First-principles data

ωB97X-D3(BJ) gives the transition state of the gas-phase insertion WH2Cp2 + SiHCl → WH(SiH2Cl)Cp2 (singlet path) a distance between the W and H atoms of the bond being broken of 2.14 Å, an order of the breaking tungsten-hydrogen bond from Mayer analysis of 0.22, a forming W–Si bond length of 2.69 Å, a Mayer's bond order for the nascent tungsten-silicon bond of 0.69, a forming Si–H bond length of 1.58 Å and a Mayer's bond order for the nascent silicon-hydrogen bond of 0.73.